Computed values

non-crystalline HfO2 carrying 6.7 fluorine atoms per nm² of surface, F atom (bonded to W; one of 3 alike) of intact adsorbed WF6, surface coverage 0.84 nm⁻² by r²SCAN ΔSCF on r²SCAN+rVV10 geometries (remark: not checked against measurements; one small patch, and a learned potential made the glass; the surface is metastable, as it has a lower form; a bond of the surface opens) -> ΔBE(F 1s) vs. F bonded to W in WF6(g) -2.58 eV, F 1s BE shift, initial-state part (reference: F bonded to W in gas-phase WF6) -1.25 eV, F 1s core-level shift minus its initial-state part, relative to F bonded to W in gas-phase WF6 -1.33 eV